1. monoclinic hafnium oxide (P2₁/c), W incorporated on the Hf sublattice neighboring La incorporated on the Hf sublattice, charge -1, spin 1, about C1 symmetry, nucleus: La with 7 O at 2.24 to 2.45 Å, part of the defect, 3.36 Å from the atom with the most spin: HSE06 hybrid DFT net spin within the atom's Voronoi cell 0.002 electrons, f component of the site's PAW-sphere spin magnetisation 0.001 electrons